Simulation summary

| Crystal | System | Functional | Remark | 0 K thermochemical limit for the reaction [eV] |
|---|---|---|---|---|
| gas-phase dissociative electron attachment e⁻ + PMe3 → PMe2⁻ + CH3 | - | B2GP-PLYP-D3(BJ)//ωB97X-D3(BJ) | not checked against measurements | 2.50 |
| the gas-phase ion-pair formation e⁻ + EtCHO → C2H5⁺ + HCO⁻ + e⁻ | parent molecule: propanal | ωB97M-V//ωB97X-D3(BJ) | not checked against measurements | 11.18 |
| F⁻ + SiOBr⁺ ion-pair channel of gas-phase SiOFBr under electron impact | - | ωB97M-V//ωB97X-D3(BJ) | not checked against measurements | 11.76 |
| the gas-phase dissociative electron attachment e⁻ + PH(OMe) → PH + OCH3⁻ | - | ωB97M-V//ωB97X-D3(BJ) | not checked against measurements | 1.91 |
| dissociative electron attachment to gas-phase SbCl<sub>2</sub>I yielding I⁻ and SbCl<sub>2</sub> | - | ωB97M-V//ωB97X-D3(BJ) | not checked against measurements | -0.90 |
| production of PF<sub>3</sub>⁻ plus Ru(PF<sub>3</sub>)<sub>2</sub> by dissociative attachment of a free electron to vapor-phase Ru(PF<sub>3</sub>)<sub>3</sub> | - | r2SCAN-D4//ωB97X-D3(BJ) | not checked against measurements; a ground state's spin is unsure | 1.98 |
| the gas-phase dissociative ionization e⁻ + Ni(OH)(acac) → Ni(acac) + OH⁺ + 2 e⁻ | acac: acetylacetonato | PBE0-D3(BJ)//ωB97X-D3(BJ) | not checked against measurements | 16.47 |
| electron-impact polar dissociation of LuH gas to H⁻ + Lu⁺ | - | CCSD(T)//ωB97X-D3(BJ) | not checked against measurements | 7.64 |
| gas-phase dissociative ionization e⁻ + phenol → Ph⁺ + OH + 2 e⁻ | - | CCSD(T)//ωB97X-D3(BJ) | - | 12.96 |
| gas-phase dissociative ionization e⁻ + Ga(EtCp) → Ga + EtCp⁺ + 2 e⁻ | - | B2GP-PLYP-D3(BJ)//ωB97X-D3(BJ) | not checked against measurements; a ground state's spin is unsure | 11.47 |
| gas-phase dissociative ionization e⁻ + SnCl3(dmae) → SnCl2(dmae) + Cl⁺ + 2 e⁻ | dmae: 2-dimethylaminoethoxo | r2SCAN-D4//ωB97X-D3(BJ) | not checked against measurements | 16.56 |
| dissociative electron attachment to gas-phase SiBr<sub>2</sub>I yielding I⁻ and SiBr<sub>2</sub> | - | CCSD(T)//ωB97X-D3(BJ) | not checked against measurements | -1.59 |
| Br⁻ + PFBr⁺ ion-pair channel of gas-phase PFBr<sub>2</sub> under electron impact | - | CCSD(T)//ωB97X-D3(BJ) | not checked against measurements | 8.03 |
| gas-phase dissociative ionization e⁻ + nBuNH2 → nBu + NH2⁺ + 2 e⁻ | parent molecule: butylamine | r2SCAN-D4//ωB97X-D3(BJ) | - | 14.33 |
| gas-phase electron-impact dissociative ionization NOI + e⁻ → O⁺ + NI + 2e⁻ | - | CCSD(T)//ωB97X-D3(BJ) | not checked against measurements | 18.92 |
| gas-phase dissociative electron attachment e⁻ + SiCl2(NEtMe) → SiCl2⁻ + NEtMe | - | r2SCAN-D4//ωB97X-D3(BJ) | not checked against measurements | 0.97 |
| dissociative electron attachment to gas-phase TeOCl yielding O⁻ and TeCl | - | ωB97M-V//ωB97X-D3(BJ) | not checked against measurements | 1.99 |
| the gas-phase dissociative electron attachment e⁻ + SnEt3Cl → SnEt3⁻ + Cl | - | ωB97M-V//ωB97X-D3(BJ) | not checked against measurements | 2.69 |
| the gas-phase dissociative ionization e⁻ + NHtBu → (CH3)2CNH + CH3⁺ + 2 e⁻ | parent molecule: tert-butylaminyl radical | B2GP-PLYP-D3(BJ)//ωB97X-D3(BJ) | not checked against measurements | 10.29 |
| gas-phase dissociative ionization e⁻ + OiPr → MeCHO + CH3⁺ + 2 e⁻ | parent molecule: isopropoxyl radical | ωB97M-V//ωB97X-D3(BJ) | not checked against measurements | 10.03 |
| gas-phase dissociative ionization e⁻ + Ir(dmae)2 → Ir(dmae) + dmae⁺ (rearranged) + 2 e⁻ | dmae: 2-dimethylaminoethoxo | B2GP-PLYP-D3(BJ)//ωB97X-D3(BJ) | not checked against measurements | 10.65 |
| the gas-phase dissociative electron attachment e⁻ + SiH3(OEt) → SiH3⁻ + OEt | - | B2GP-PLYP-D3(BJ)//ωB97X-D3(BJ) | not checked against measurements; a structure keeps a stray imaginary mode | 3.45 |
| the gas-phase dissociative electron attachment e⁻ + GeFBr → GeBr + F⁻ | - | PBE0-D3(BJ)//ωB97X-D3(BJ) | not checked against measurements | 2.02 |
| gas-phase electron-impact dissociative ionization TiClBr<sub>3</sub> + e⁻ → Br⁺ + TiClBr<sub>2</sub> + 2e⁻ | - | CCSD(T)//ωB97X-D3(BJ) | not checked against measurements; some of this molecule's thresholds have a large triples correction | 15.00 |